TlTi2C (P6_3/mmc, no. 194) by r2SCAN → width of the hyperbolic range of photon energy 0.00 eV, chroma C* 7, lightness L* 77.5, redness a* -1, yellowness b* 7, least plasma energy over polarisations 1.79 eV